First-principles data

We ran DFT-PBE on the lutetium gallium aluminum oxide LuGa$_{2}$AlO$_{6}$ in Cm (remark: doubtful: it relaxed to a cell whose proportions differ from the given one's by over 8%) and found that its hole conductivity effective mass (directional harmonic mean) is 0.989 m0. We ran PET-OMAD-S (machine-learned potential) on the silver copper oxide AgCuO$_{2}$ in C2/m (-3% (001) biaxial strain, out-of-plane dimension fixed) and found that its energy relative to the unstrained structure is 14.56 meV/atom and its average in-plane stress (σ$_{xx}$ + σ$_{yy}$)/2 (tensile > 0) is -7.056 GPa. We ran PBE+D3(BJ) on PbSiCl6 in C2 (+1.2% uniaxial strain along [100]) and found that its volume per atom is 28.2 Å^3/atom. When BiSbS$_{3}$ in C2 (+3.6% (100) biaxial strain) is calculated with DFT-r2SCAN, the effective mass of electrons is 0.45 m0. We ran DFT-r2SCAN on zirconium ditelluride (ZrTe$_{2}$) in P-3m1 (+1.5% (0001) biaxial strain) and found that its mean density of states in a window of roughly ±0.2 eV centred on E$_{F}$ is 0.243 states/eV per atom and its average electron speed at the Fermi level is 4.669 10⁵ m/s. When Ti$_{4}$SiPd in P-6m2 is calculated with PET-OMat-S (machine-learned potential), the C$_{44}$ is 39.63 GPa, the Poisson's ratio (Voigt–Reuss–Hill average) is 0.348, the polycrystalline longitudinal sound velocity is 5.703 km s⁻¹, the speed of sound (shear waves, polycrystal) is 2.753 km s⁻¹ and the Debye temperature from elastic constants is 366.5 K. When the Mn-Cu-Zn compound Mn$_{3}$CuZn$_{4}$ in Im-3m (-1% (111) biaxial strain) is calculated with DFT-PBE, the net magnetization is 0.00 μ_B/atom. We ran SevenNet-l3i5 (machine-learned potential) on the niobium chromium carbide NbCrC in P3m1 and found that its lowest zone-center optical phonon frequency (negative if imaginary) is 155.7 1/cm. When Ca3VO4 in Pm-3m is calculated with DFT-PBEsol, the polycrystalline longitudinal sound velocity is 7.941 km s⁻¹, the speed of sound (shear waves, polycrystal) is 4.739 km s⁻¹ and the Debye temperature from elastic constants is 674.9 K. We ran DFT-PBE on ordered Mg$_{0.75}$Zn$_{0.25}$O in R-3m (+1% axial strain along [0001] at fixed cross-section) and found that its energy relative to the unstrained structure is 0.885 meV/atom. When the lead titanium zirconium oxide Pb$_{2}$TiZrO$_{6}$ in P4/mmm (at 4.5 gigapascals) is calculated with GLLB-SC, the calculated bandgap energy is 3.21 eV. When a freestanding sheet of magnesium iodide (MgI$_{2}$) is calculated with PBE+D3(BJ), the E$_{vac}$ − E$_{CBM}$ is 2.58 eV. When γ-cesium tin bromide is calculated with DFT (LDA), the E$_{form}$ is -1.61 eV per atom. We ran DFT-r2SCAN on the strontium titanium ruthenium oxide Sr$_{2}$TiRuO$_{6}$ in I4/m and found that its volume per atom is 12.0 Å^3/atom. When the titanium niobium nitride TiNbN$_{2}$ in Imma is calculated with SCAN, the mean density of states in a window of roughly ±0.4 eV centred on E$_{F}$ is 0.426 states/eV per atom. We ran DFT-PBEsol on C15 ScAl2 in Fd-3m and found that its volume per atom is 17.8 Å^3/atom. We ran DFT-PBEsol on the strontium calcium hafnium oxide SrCaHf$_{2}$O$_{6}$ in I-42m (-3.6% (001) biaxial strain) and found that its effective mass of electrons is 1.04 m0. When ordered NbAs$_{0.25}$P$_{0.75}$ in Cc (Cc ordered phase, 38% dissimilar pairs) is calculated with PET-MAD-S 1.6 (machine-learned potential), the E$_{form}$ is -1.03 eV per atom. We ran DFT-PBE on the Ta-Mn-Al compound TaMn$_{4}$Al$_{8}$ in I4/mmm and found that its E$_{form}$ is -0.24 eV per atom. We ran DFT-r2SCAN on the Cu-Ag-Sn compound Cu$_{3}$Ag$_{3}$Sn$_{2}$ in Pmm2 and found that its mean density of states in a window of roughly ±0.2 eV centred on E$_{F}$ is 0.255 states/eV per atom. We ran SevenNet-0 (machine-learned potential) on BaGaBO3F2 in P-62c and found that its Voigt–Reuss–Hill shear modulus is 31.80 GPa, its Hill-averaged Young's modulus is 81.91 GPa, its C$_{11}$ is 141.6 GPa, its C$_{12}$ is 71.17 GPa, its C$_{13}$ is 33.32 GPa and its C$_{33}$ is 71.94 GPa. When InGaTe2 in P-6m2 is calculated with PBE+D3, the volume per atom is 33.9 Å^3/atom. We ran DFT-PBE on the lutetium yttrium iron germanide LuY$_{2}$Fe$_{3}$Ge$_{6}$ in Cmmm and found that its volume per atom is 17.2 Å^3/atom. We ran DFT-r2SCAN on the lanthanum scandium aluminum oxide La$_{2}$ScAl$_{3}$O$_{9}$ in Cmmm (at the lattice parameters of La$_{2}$YAl$_{3}$O$_{9}$) and found that its average nearest-neighbor distance is 2.013 Å and its ⟨d⟩ from the Sc site to its 12 NNs is 2.608 Å. We ran optB88-vdW on the manganese cobalt platinum germanide Mn$_{3}$Co$_{2}$PtGe$_{6}$ in Cmmm (remark: doubtful: it includes the strain energy of another functional's geometry) and found that its E$_{form}$ is -0.04 eV per atom. We ran DFT-PBEsol on a sheet of HfTiSeSTe2 and found that its average nearest-neighbor distance is 2.593 Å, its vertical distance between the top and bottom atoms is 3.784 Å, its lattice parameter along the a axis is 7.198 Å, its b is 12.62 Å and its ⟨d⟩ from the Ti site to its 6 NNs is 2.592 Å. We ran DFT-PBEsol on 2H-Si$_{0.5}$Ge$_{0.5}$ and found that its Voigt–Reuss–Hill shear modulus is 55.95 GPa, its Hill-averaged Young's modulus is 136.7 GPa and its relative energy vs. the P-3m1 polymorph is 7.61 meV/atom. We ran DFT (LDA) on LaYBr$_{3}$Cl$_{3}$ in P-6 (+1.5% (0001) biaxial strain) (remark: doubtful) and found that its hole conductivity effective mass (directional harmonic mean) is 1.013 m0. We ran DFT-PBE on BiSc3N4 in C2/m (on the lattice of YSc3N4) and found that its effective mass of electrons is 0.51 m0. When ordered Ge$_{0.5}$Si$_{2.5}$N$_{4}$ in I-4 (+3% (001) biaxial strain) is calculated with DFT-PBE, the lattice parameter along the a axis is 6.732 Å, the lattice parameter c is 6.384 Å, the density ρ is 3.732 g/cc, the average nearest-neighbor distance is 1.775 Å, the shortest center-to-vertex distance in the N coordination polyhedron is 1.758 Å and the maximum distance from N to its first-shell neighbors is 1.864 Å. We ran PET-MAD-S 1.6 (machine-learned potential) on the indium gallium aluminum phosphide In$_{3}$Ga$_{2}$AlP$_{6}$ in Cm and found that its E$_{form}$ is -0.45 eV per atom. We ran DFT-PBE on scandium niobate (ScNbO$_{4}$) in P2$_{1}$ and found that its E$_{form}$ is -3.07 eV per atom.